Simulation summary

- tetragonal Na$_{2}$CdTiO$_{4}$ (I$\bar{4}$, no. 82): r2SCAN+D3(BJ)-ATM reciprocal of the direction-averaged inverse hole effective mass 2.856 mₑ
- 2H-SnS$_{2}$ (P$\bar{3}$m1, no. 164): LDA reciprocal of the direction-averaged inverse hole effective mass 1.069 mₑ
- rhombohedral Sc$_{3}$AlTe$_{6}$ (R$\bar{3}$, no. 148): SCAN+rVV10 reciprocal of the direction-averaged inverse hole effective mass 0.227 mₑ, formation energy referenced to the R$\bar{3}$ phases of Sc$_{2}$Te$_{3}$ and Al$_{2}$Te$_{3}$ 20.43 meV atom⁻¹
- rhombohedral Sr$_{2}$CaAsPO$_{8}$ (R3m, no. 160): LDA reciprocal of the direction-averaged inverse hole effective mass 2.215 mₑ
- tetragonal Na$_{2}$MgSnSe$_{4}$ (I$\bar{4}$, no. 82): mTASK reciprocal of the direction-averaged inverse hole effective mass 0.904 mₑ
- high tridymite (SiO$_{2}$): BEEF-vdW (remark: doubtful) reciprocal of the direction-averaged inverse hole effective mass 1.536 mₑ
- trigonal Mg$_{2}$Ga$_{2}$S$_{2}$Se$_{3}$ (P$\bar{3}$m1, no. 164): rVV10 reciprocal of the direction-averaged inverse hole effective mass 0.419 mₑ, isotropic shear modulus μ (Hill approximation) 21.91 GPa, VRH Young's modulus 55.82 GPa, elastic tensor component C$_{11}$ 93.73 GPa, elastic tensor component C$_{12}$ 33.42 GPa
- monoclinic TeSe$_{2}$ (C2, no. 5), ultrathin sheet, 5 layers thick: r2SCAN+D3(BJ)+SOC reciprocal of the direction-averaged inverse hole effective mass 0.330 mₑ
- SnGe3Se3Te (Cm): r²SCAN (remark: doubtful) reciprocal of the direction-averaged inverse hole effective mass 0.253 mₑ
- monoclinic Ta$_{3}$VS$_{10}$ (Pm, no. 6): r2SCAN+D3(BJ) (remark: doubtful) reciprocal of the direction-averaged inverse hole effective mass 1.682 mₑ
- orthorhombic Ag$_{2}$SnS$_{2}$Te (Cmc2$_{1}$, no. 36): r²SCAN reciprocal of the direction-averaged inverse hole effective mass 0.229 mₑ
- monoclinic In$_{8}$Te$_{2}$Se$_{3}$S$_{3}$ (Cm, no. 8), ultrathin sheet, 2 layers thick: rVV10 reciprocal of the direction-averaged inverse hole effective mass 1.867 mₑ
- monoclinic Cu$_{2}$In$_{2}$Se$_{3}$S (C2, no. 5): HSE reciprocal of the direction-averaged inverse hole effective mass 0.338 mₑ, formation energy referenced to the I$\bar{4}$2d phases of CuInSe$_{2}$ and CuInS$_{2}$ 2.701 meV atom⁻¹
- monoclinic BaPbHgO$_{2}$Br$_{2}$ (Cm, no. 8): GGA-PBEsol (remark: doubtful) reciprocal of the direction-averaged inverse hole effective mass 2.918 mₑ
- MgHgZn2SeS3 (Cm): r²SCAN reciprocal of the direction-averaged inverse hole effective mass 0.543 mₑ, isotropic shear modulus μ (Hill approximation) 22.88 GPa, VRH Young's modulus 61.29 GPa, formation energy referenced to the Cm phases of MgHgZn$_{2}$Se$_{4}$ and MgHgZn$_{2}$S$_{4}$ -7.365 meV atom⁻¹, Poisson's ratio (Hill) 0.339, longitudinal sound velocity v$_{l}$ (polycrystalline) 4.399 km s⁻¹
- Mg2Cd2ZnS3Se2 (Cm): LDA (remark: doubtful) reciprocal of the direction-averaged inverse hole effective mass 0.383 mₑ